Calculations on B3As2P (Imm2) with HSE06 yield a calculated Eg^dir of 2.53 eV and a calculated Eg^SOC of 1.76 eV. With r²SCAN+rVV10, we obtain for MgCdGe2N4 (#7) an average volume per atom of 12.3 A^3/atom.